At the PBEsol level, a Si dopant on a S site in tetragonal platinous sulfide (1/16 substitution) (remark: doubtful) shows an energy of substitution of 1.82 eV. At the PBEsol level, a neutral interstitial H atom in Ca$_6$ZrSe$_8$ (Fm$\bar{3}$m, cubic) (calculated in a cell of 30 atoms) (remark: doubtful) shows a total spin moment per cell of 0.444 Bohr magnetons and a maximum site-projected spin moment of 0.114 Bohr magnetons. At the r2SCAN level, the (010) facet of imiterite (Ag$_2$HgS$_2$) (film thickness 7.9 Å) shows a surface energy γ of 0.50 J/m². At the PBEsol level, an In dopant on a Ga site in BaMg$_2$Ag$_2$Ga$_2$ (R$\bar{3}$m, rhombohedral) (1/8 substitution) shows a density of states within about 0.4 eV of the Fermi energy of 0.527 states/eV per atom.